DFT results

When orthorhombic Sr3IrO5 (strontium iridium oxide) (space group Pnnm, no. 58) is calculated with r2SCAN meta-GGA, the enthalpy of formation is -2.36 eV per atom.

We ran r2SCAN meta-GGA on rhombohedral Ca2Pd2O5 (calcium palladium oxide) (space group R-3m, no. 166) and found that its magnetic moment per atom is 0.00 Bohr magnetons per atom.

When Ga2WN4 (space group P-42m) is calculated with r2SCAN meta-GGA, the volume per atom is 13.0 Å^3/atom.

When orthorhombic CrMoO4 (chromium molybdenum oxide) (space group Cmmm, no. 65) is calculated with r2SCAN+U, the maximum local magnetic moment is 2.43 μ_B, the magnetization is 0.73 T and the ferromagnetic stabilization energy relative to the lowest competing magnetic order is 22.6 meV per magnetic atom.

We ran r2SCAN meta-GGA on trigonal MgBe2P2 (magnesium beryllium phosphide) (space group P-3m1, no. 164) and found that its B0 is 94 GPa.

We ran r2SCAN meta-GGA on rhombohedral In3C (indium carbide) (space group R-3m, no. 166) and found that its mass per unit volume is 6.48 g/cm^3, its E_hull (compound itself excluded from the hull) is 265 meV atom⁻¹, its E_coh per atom is 3.44 eV per atom and its electronic DOS g(EF) is 0.24 per eV per atom.

When orthorhombic Mg3SbP (space group P21212, no. 18) is calculated with r2SCAN+rVV10, the magnetic moment per atom is 0.00 Bohr magnetons per atom.

We ran r2SCAN+U on orthorhombic Ni5GeO10B2 (space group Pnma, no. 62) and found that its maximum local magnetic moment is 1.70 μ_B, its magnetization is 0.00 T and its ferromagnetic stabilization energy relative to the lowest competing magnetic order is -18 meV per magnetic atom.

When trigonal Bi4Sb2Se9 (space group P-3m1, no. 164) (spin-paired calculation) is calculated with r2SCAN+rVV10, the volume per atom is 28.4 Å^3/atom.

When orthorhombic CrSnF7 (chromium tin fluoride) (space group C2221, no. 20) is calculated with r2SCAN+U+rVV10, the calculated minimum direct band gap is 3.49 eV.

We ran r2SCAN meta-GGA on cubic BeP (beryllium phosphide) (space group F-43m, no. 216) and found that its enthalpy of formation is 0.07 eV per atom.

We ran r2SCAN+rVV10 on monoclinic Pd2O5S (space group C2/m, no. 12) and found that its magnetic moment per atom is 0.00 Bohr magnetons per atom.